DFT results

When BaMgPt in P4/nmm is calculated with DFT-r2SCAN, the shear modulus of elasticity is 16.4 GPa, the Young's modulus is 42.2 GPa, the Poisson ratio (ν) is 0.29, the crystallographic density D_x is 7.26 g cm⁻³, the bulk modulus B is 29.1 GPa and the universal anisotropic index is 1.9.
We ran r2SCAN+U on AlVW₂O₈ in P2/c and found that its shear modulus of elasticity is 105 GPa, its Young's modulus is 272 GPa, its Poisson ratio (ν) is 0.30, its crystallographic density D_x is 7.63 g cm⁻³, its bulk modulus B is 230 GPa and its universal anisotropic index is 0.29.
In the lab, KSr4(BO3)3 (Ama2) shows a density of 4.143 g/cm³ (powder, X-ray density, X-ray diffraction). When KSr4(BO3)3 in Ama2 is calculated with DFT-r2SCAN, the shear modulus of elasticity is 44.1 GPa, the Young's modulus is 113 GPa, the Poisson ratio (ν) is 0.28, the crystallographic density D_x is 4.13 g cm⁻³, the bulk modulus B is 83.7 GPa and the universal anisotropic index is 0.15.
When LaPd3Au2 in P6/mmm is calculated with DFT-r2SCAN, the shear modulus of elasticity is 49.4 GPa, the Young's modulus is 132 GPa, the Poisson ratio (ν) is 0.34, the crystallographic density D_x is 12.1 g cm⁻³, the bulk modulus B is 133 GPa and the universal anisotropic index is 0.20.